DFT results

Formula  Symmetry  Theory  Direct absorption coefficient at 589 nm [per μm]  Ideal solar conversion efficiency of a 0.5 micron thick PV cell without phonon-assisted absorption [%]
Ba2PaVO6  Fm-3m  r²SCAN shifted to the HSE06 gap  0.00  0.7
Cs2SiBr6  Fm-3m  r²SCAN+rVV10 shifted to the HSE06 gap  0.00  2.2
cobalt antimony sulfide  P213  r²SCAN shifted to the HSE06 gap  24  26.1
Ag3PSe4  P-43n  r²SCAN shifted to the HSE06 gap  2.0  16.7
In2Sn2O7  Fd-3m  r²SCAN shifted to the HSE06 gap  0.00  3.1
PdIn6Ga2O8  Fm-3m  r²SCAN shifted to the HSE06 gap  3.3  22.7
cubic perovskite cesium lead chloride  -  r²SCAN shifted to the HSE06 gap+SOC  2.7  27.9
Ba2CrTaS6  Fm-3m  r²SCAN shifted to the HSE06 gap  20  23.6
Na4FeI6F  F-43m  r²SCAN+U+rVV10 shifted to the HSE06 gap  1.4  18.5
half-Heusler TiNiSn  F-43m  r²SCAN shifted to the HSE06 gap  63  7.3
Ca4P2Se  Fd-3m  r²SCAN+rVV10 shifted to the HSE06 gap  0.039  5.4
Rb2FeNpO6  Fm-3m  r²SCAN+U shifted to the HSE06 gap  0.00  4.6
Na3AsSe4  I-43m  r²SCAN+rVV10 shifted to the HSE06 gap  0.29  9.5
RbTaI6  F-43m  r²SCAN+rVV10 shifted to the HSE06 gap  9.6  25.7
PrCu3Fe4O12  Im-3  r²SCAN+U shifted to the HSE06 gap  0.00  20.0
MnRh2O4  Fd-3m  r²SCAN+U shifted to the HSE06 gap  0.00  7.7